DFT results

| Crystal | Symmetry | Case | Method | Remark | Result |
|---|---|---|---|---|---|
| As2Se3 | C2/m | nickel interstitial | r2SCAN+rVV10 with HSE06 band edges | a lower state may be missing; a charge may not be stable; this method missed its lab check on levels | zero-phonon transition energy for electron capture by the q = +1 defect 0.67 eV; E_rel (e⁻ capture at q = +1) 0.21 eV; mean phonon energy of the q → q − 1 electron-capture transition with q = +1 21 meV; lower bound on the HR factor for electron capture at charge +1 10.1; classical barrier for nonradiative electron capture in the +1 charge state 0.24 eV; emission bandwidth at 300 K for electron capture by a center of charge +1 0.25 eV |
| sinoite (Si2ON2) | - | substitutional sodium on the silicon site | DFT-HSE06 | - | zero-phonon transition energy for electron capture by the q = -2 defect 3.62 eV; E_rel (e⁻ capture at q = -2) 1.62 eV; peak photon energy emitted if electron capture by the -2 charge state is radiative 2.00 eV; emission bandwidth at 300 K for electron capture by a center of charge -2 0.88 eV |
| diamond cubic Si | - | substitutional chlorine impurity | DD-RSH-CAM | - | zero-phonon line for hole capture in charge state 0 0.81 eV |
| ScAl7N8 | Cm | Mo on Al's site, an ordered alloy, on the 2a site with 4 N neighbours at a mean 1.91 Å | DD-RSH-CAM | - | zero-phonon transition energy for electron capture by the q = +2 defect 3.83 eV; E_rel (e⁻ capture at q = +2) 0.80 eV; mean phonon energy of the q → q − 1 electron-capture transition with q = +2 93 meV; lower bound on the HR factor for electron capture at charge +2 8.6; classical barrier for nonradiative electron capture in the +2 charge state 2.86 eV; peak photon energy emitted if electron capture by the +2 charge state is radiative 3.03 eV |
| α-Al2O3 | - | copper interstitial | r2SCAN with HSE06 band edges | a lower state may be missing | zero-phonon transition energy for electron capture by the q = +2 defect 5.22 eV; E_rel (e⁻ capture at q = +2) 1.40 eV; mean phonon energy of the q → q − 1 electron-capture transition with q = +2 88 meV; lower bound on the HR factor for electron capture at charge +2 16.0; classical barrier for nonradiative electron capture in the +2 charge state 2.60 eV; emission bandwidth at 300 K for electron capture by a center of charge +2 0.85 eV |
| ZnInGaO4 | R3m | W on In's site | DD-RSH-CAM | - | zero-phonon line for hole capture in charge state +2 2.85 eV; lattice relaxation energy for hole capture by the +2 charge state 1.09 eV; average phonon energy for hole capture in charge state +2 76 meV; lower-bound estimate of the Huang–Rhys parameter S for hole trapping in charge state +2 14.3; classical hole capture barrier from the configuration coordinate diagram (initial charge +2) 0.71 eV; emission maximum assuming radiative hole capture by a center of charge +2 1.76 eV |
| diamond (C) | - | aluminum interstitial | r2SCAN with HSE06 band edges | a lower state may be missing; not converged with the cell's size | zero-phonon transition energy for electron capture by the q = 0 defect 2.73 eV; E_rel (e⁻ capture at q = 0) 0.31 eV; mean phonon energy of the q → q − 1 electron-capture transition with q = 0 89 meV; lower bound on the HR factor for electron capture at charge 0 3.5; classical barrier for nonradiative electron capture in the 0 charge state 4.71 eV; emission bandwidth at 300 K for electron capture by a center of charge 0 0.41 eV |
| MgAl2O4 spinel | Fd-3m | interstitial Cr | r2SCAN with HSE06 band edges | a lower state may be missing; an unsure finite-size correction | zero-phonon line for hole capture in charge state +2 4.09 eV; lattice relaxation energy for hole capture by the +2 charge state 2.11 eV; average phonon energy for hole capture in charge state +2 71 meV; classical hole capture barrier from the configuration coordinate diagram (initial charge +2) 0.46 eV; emission linewidth at 300 K for hole capture by the +2 charge state 0.97 eV |
| B-Ta2O5 | - | silicon interstitial | DFT-HSE06 | a lower state may be missing; this method missed its lab check on levels | zero-phonon line for hole capture in charge state +3 3.98 eV; lattice relaxation energy for hole capture by the +3 charge state 1.01 eV; average phonon energy for hole capture in charge state +3 81 meV; lower-bound estimate of the Huang–Rhys parameter S for hole trapping in charge state +3 12.5; classical hole capture barrier from the configuration coordinate diagram (initial charge +3) 2.19 eV; emission maximum assuming radiative hole capture by a center of charge +3 2.97 eV |
| h-BN | - | substitutional titanium on the boron site | r2SCAN+rVV10 with HSE06 band edges | this method missed its lab check on levels | zero-phonon line for hole capture in charge state 0 3.27 eV; lattice relaxation energy for hole capture by the 0 charge state 0.56 eV; average phonon energy for hole capture in charge state 0 110 meV; lower-bound estimate of the Huang–Rhys parameter S for hole trapping in charge state 0 5.1; classical hole capture barrier from the configuration coordinate diagram (initial charge 0) 3.27 eV; emission linewidth at 300 K for hole capture by the 0 charge state 0.59 eV |
| HfSiO4 | I41/amd | Nb on Hf's site | r2SCAN with HSE06 band edges | this method missed its lab check on levels | zero-phonon line for hole capture in charge state 0 3.97 eV; lattice relaxation energy for hole capture by the 0 charge state 0.88 eV; average phonon energy for hole capture in charge state 0 94 meV; lower-bound estimate of the Huang–Rhys parameter S for hole trapping in charge state 0 9.4; classical hole capture barrier from the configuration coordinate diagram (initial charge 0) 2.70 eV; emission linewidth at 300 K for hole capture by the 0 charge state 0.70 eV |
| anatase TiO2 | I41/amd | interstitial Cu | DFT-HSE06 | a lower state may be missing; this method missed its lab check on levels | zero-phonon transition energy for electron capture by the q = +3 defect 2.39 eV; E_rel (e⁻ capture at q = +3) 1.14 eV; mean phonon energy of the q → q − 1 electron-capture transition with q = +3 79 meV; lower bound on the HR factor for electron capture at charge +3 14.5; classical barrier for nonradiative electron capture in the +3 charge state 0.34 eV; peak photon energy emitted if electron capture by the +3 charge state is radiative 1.25 eV |